Simulation summary

HISS gives a (110)-oriented slab of Ni4 Zn1 (~12 Å thick ({210} of the parent cubic lattice), outermost Ni replaced by Co) a calculated energy gap of 0.00 eV.

DFT-PBEsol predicts that a neutral Vac_V center in Au4 Sc1 V1 (P4/mmm) (24-atom cell, μi = μi(pure element)) has a formation enthalpy of 1.08 eV.

HISS gives a (100)-oriented Hf2 Ni1 Si2 surface (P4/mbm) (12.3-Å-thick slab) a calculated energy gap of 0.00 eV.

rVV10 gives a Cr_V center (site 1 of 2) in S7 Se1 V2 W2 (P1) (site fraction 1/4) a cell length a of 3.224 angstrom, a b lattice parameter of 5.581 angstrom, a lattice constant c of 12.69 angstrom, a doped-site bond distance d_avg, averaged over the 6 nearest neighbours of 2.362 angstrom and an atomic volume change ΔΩ/Ω0 of -0.958 %.

DD-PBE0 predicts that a neutral Se interstitial in orthorhombic Ga2Se3 (Imm2) (45-atom cell) has a calculated max. energy gap near EF of 0.906 eV and a calculated HOMO-LUMO energy gap ΔEHL of 0.906 eV. As measured, undoped Ga2Se3 (β, Cc) has a band gap of 1.98 eV (300 K, indirect, optical absorption).

PET-OMat-S (machine-learned potential) gives Y substituting for Zr in Hf3ZrS7Te (P3m1) (1 in 4) (remark: doubtful: it includes the strain energy of another functional's geometry) a substitutional energy of -0.27 eV.

HISS gives a sheet of RuTlOCl4 a near-Fermi-level density of states (DOS, window half-width ≈ 0.4 eV) of 0.299 states/eV per atom.

DFT-r2SCAN gives the (10-10) surface of TaW6 (R-3) (3.4 Å film) a γ_surf of 3.61 J m-2.

TM predicts that an Al_Mg center in In1 Mg4 Pd3 (P4/mmm) (site fraction 1/16) (remark: doubtful: it includes the strain energy of another functional's geometry) has a substitutional energy of -0.26 eV.

optB88-vdW predicts that a neutral Si_Ge center (site 1 of 4) in Ge4 Si1 Sn7 (P3m1) (36-atom cell, μi = μi(pure element)) has a formation enthalpy of 0.35 eV.

r2SCAN+rVV10 gives Ge substituting for Ga (site 2 of 4) in Ga4AlP3Sb2 (Cm) (1 in 12) a calculated max. energy gap near EF of 0.604 eV and a calculated HOMO-LUMO energy gap ΔEHL of 0.000 eV.

r2SCAN+D3(BJ) gives a P_Ge center in thortveitite-type Sc2Ge2O7 (C2/m) (site fraction 1/6) a calculated max. energy gap near EF of 3.927 eV and a calculated HOMO-LUMO energy gap ΔEHL of 0.438 eV.

DFT-PBEsol gives Ag1 Bi1 Sb2 Te4 (I4/mmm) (remark: doubtful: the cell and its end members may not have kept one structure) an energy of mixing ΔE_mix (reference states: AgSb3Te4 and AgBi3Te4, both in space group I4/mmm) of -1.115 meV per atom.

DFT (LDA) gives a Ti_Al center (site 1 of 2) in D022 TaAl3 (site fraction 1/27) a near-Fermi-level density of states (DOS, window half-width ≈ 0.4 eV) of 0.262 states/eV per atom.

PET-OMat-S+D3(BJ) (machine-learned potential) predicts that Ga4 In1 P4 Sb1 (Imm2) has a V/N of 22.6 A^3/atom.

r2SCAN-L gives a neutral V_Hf center in Cu1 Hf1 In1 O4 (Pmc2_1) (28-atom cell, μi = μi(pure element)) (remark: doubtful: it includes the strain energy of another functional's geometry) a formation enthalpy of 9.05 eV.

r2SCAN+D3(BJ) gives a Sb_S center in Rb2 S4 Zn3 (Ibam) (site fraction 1/16) a net spin magnetisation per cell of 1 μB and a largest atomic spin magnetic moment of 0.314 μB.

optB88-vdW gives a neutral Cu vacancy (site 3 of 3) in ScCu9In2 (C2/m) (36-atom cell) a near-Fermi-level density of states (DOS, window half-width ≈ 0.4 eV) of 0.479 states/eV per atom.

PET-OMAD-S (machine-learned potential) predicts that the (001) surface of HfZr2Rh3 (Immm) (14.9 Å film) has a γ_surf of 1.52 J m-2.

DFT-HSE06 predicts that a (10-10)-oriented slab of Ga1 Mn3 (around 9 angstroms thick, outermost gallium swapped out for zinc) has a calculated energy gap of 0.00 eV.

r2SCAN+D3(BJ) predicts that a (010)-oriented Al1 Ga2 Li3 O6 surface (Cm) (9.2-Å-thick slab) has a CBM depth below vacuum of 3.75 eV.

DFT-PBEsol gives a (11-20)-oriented As1 In4 N3 surface (P3m1) (7.3-Å-thick slab) a γ_surf of 0.73 J m-2.

HISS gives the (001) surface of Zr8Au (I4/mmm) (8.4 Å film) a near-Fermi-level density of states (DOS, window half-width ≈ 0.2 eV) of 0.646 states/eV per atom.

AM05 predicts that a neutral Sr_i center in Pt2 Sr1 Zn4 (P4_2/mnm) (28-atom cell, μi = μi(pure element)) (remark: doubtful: it includes the strain energy of another functional's geometry) has a formation enthalpy of 3.15 eV.